First-principles data

| compound | space group | case | functional | work function Φ [eV] |
|---|---|---|---|---|
| trinickel phosphide (Ni3P) | #63 | (001) slab, thickness t = 9.9 Å | DFT-LDA | 4.51 |